DFT results

| Formula | Space group | System | Theory | Calculated bandgap energy [eV] |
|---|---|---|---|---|
| CsHI2 | I4/mcm | -1% uniaxial strain along [100] | HSE | 4.8 |
| PbTa2O2F8 | P-1 | - | DSH | 8.1 |
| monoclinic PNO₂H₆ | No. 12 | - | HSE06+D3(BJ) | 0.0 |
| orthorhombic Ge₂H₆O₂S | No. 63 | uniaxial strain ε = -1.5% along [010] | GW (G0W0@HSE06) | 5.6 |